Calculated properties

- bare TiN(100) slab, reaction Ru(EtCp)2 → C14H17Ru* + H* (by C-H scission, on the surface's metal atoms; Ru(EtCp)2 = bis(ethylcyclopentadienyl)ruthenium) at a full inhibitor layer of diethyl sulfide (bound by Et2S → C2H5S* + C2H5*; 2.2 per nm²), less one molecule per cell,, A = 1.78 nm² per cell: r²SCAN+rVV10 (remark: not checked against measurements; other bonds change too; the inhibitors move aside, over an unknown barrier) reaction energy (from the separated reactants to the adsorbed products) -0.02 eV
- clean copper (110) surface, reaction [C4H9S]* + MoCl5 → Cl* + [C4H9S]MoCl4 at a full inhibitor layer of butanethiol (bound by BuSH → C4H9S* + ½ H2; 5.6 per nm²), less one molecule per cell,, A = 1.08 nm² per cell: optB88-vdW//r²SCAN+rVV10 (remark: not checked against measurements) reaction energy (from the separated reactants to the separated products) 0.09 eV
- chlorinated m-HfO2(-111) (2.3 terminal Cl/nm², 6.9 bridging Cl/nm²), reaction Cl* + Hf(OtBu)4 → OtBu* + HfCl(OtBu)3 (Hf(OtBu)4 = tetrakis(tert-butoxo)hafnium), A = 1.31 nm² per cell: optB88-vdW//r²SCAN+rVV10 (remark: not checked against measurements; includes the strain of a crowded layer) reaction energy (from the separated reactants to the adsorbed products) -1.39 eV, reaction energy (from the separated reactants to the separated products) -0.45 eV, desorption energy of the gaseous product 0.94 eV
- clean molybdenum (110) surface, reaction C2H5* + H2 → C2H6 + H* at a full inhibitor layer of iodoethane (bound by EtI → C2H5* + I*; 2.6 per nm²), A = 1.54 nm² per cell: rev-vdW-DF2//r²SCAN+rVV10 (remark: r2SCAN+rVV10 missed its lab check on layers' densities and losses) reaction energy (from the separated reactants to the adsorbed products) -0.77 eV, reaction energy (from the separated reactants to the separated products) -0.50 eV, desorption energy of the gaseous product 0.28 eV
- clean tungsten (110) surface, reaction AlMe2(OiPr) → AlMe(OiPr)* + Me* (AlMe2(OiPr) = isopropoxodimethylaluminium) at a full inhibitor layer of aniline (bound by aniline → C6H6N* + ½ H2; 2.7 per nm²), A = 1.48 nm² per cell: r²SCAN+rVV10 (remark: not checked against measurements; the inhibitors move aside, over an unknown barrier) reaction energy (from the separated reactants to the adsorbed products) -0.56 eV
- Co(0001), with a full layer of H in fcc hollows, reaction MoO2Cl2 → MoO2Cl* + Cl*, 0.84 nm² cell: r²SCAN+rVV10 (remark: not checked against measurements) reaction energy (from the separated reactants to the adsorbed products) 0.76 eV
- clean ruthenium (0001) surface, reaction HfCp2Me2 → C12H15Hf* + H* (by C-H scission; HfCp2Me2 = bis(cyclopentadienyl)dimethylhafnium) at a full inhibitor layer of trimethoxy(propyl)silane (bound by Si(nPr)(OMe)3 → SiC6H15O3* + ½ H2; 1.9 per nm²), A = 1.57 nm² per cell: rev-vdW-DF2//r²SCAN+rVV10 (remark: not checked against measurements; the inhibitors move aside, over an unknown barrier) reaction energy (from the separated reactants to the adsorbed products) 0.11 eV
- α-cristobalite SiO2(101) with 4.9 single silanols per nm², reaction O-H* + HfCl4 → O-HfCl3* + HCl at a full inhibitor layer of (dimethylamino)trimethylsilane (bound by SiMe3(NMe2) + H* → SiC3H9* + C2H7N; 2.5 per nm²), less one molecule per cell,, 1.63 nm² cell: HSE06-D3(BJ)//r²SCAN+rVV10 (remark: not checked against measurements) reaction energy (from the separated reactants to the separated products) -0.28 eV
- amorphous MoO3 with 4.1 OH per nm² (a model of molybdenum's native oxide), reaction O-H* + Ru(EtCp)2 → O-Ru(EtCp)* + EtCpH (Ru(EtCp)2 = bis(ethylcyclopentadienyl)ruthenium) at a full inhibitor layer of ethanol (bound by EtOH + OH* → C2H5O* + H2O; 3.4 per nm²), less one molecule per cell,, 1.46 nm² cell: optB88-vdW//r²SCAN+rVV10 (remark: not checked against measurements; one patch of a glass that a learned potential made) reaction energy (from the separated reactants to the adsorbed products) -1.27 eV
- H-terminated Si(100)-(2×1), one H per surface dimer atom, reaction Si-H* + NiCp2 → Si-Ni(C5H5)* + CpH (NiCp2 = bis(cyclopentadienyl)nickel), A = 1.18 nm² per cell: r²SCAN+rVV10 (remark: not checked against measurements) reaction energy (from the separated reactants to the adsorbed products) 0.01 eV, reaction energy (from the separated reactants to the separated products) -0.03 eV
- amorphous Si3N4, surface groups: 4.3 NH2/nm² + 4.3 NH/nm², reaction [C9H21NO3Si]H* + Hf(NMe2)4 → [C9H21NO3Si]Hf(NMe2)3* + HNMe2 (Hf(NMe2)4 = tetrakis(dimethylamido)hafnium) at a full inhibitor layer of (3-aminopropyl)triethoxysilane (bound by APTES → SiC9H22NO3* + H*; 1.7 per nm²), A = 1.16 nm² per cell: r²SCAN+rVV10 (remark: not checked against measurements; its edge-sharing tetrahedra may be unusually reactive; one patch of a glass that a learned potential made; the reference layer relaxed to a lower form; the slab has a lower form) reaction energy (from the separated reactants to the adsorbed products) -0.61 eV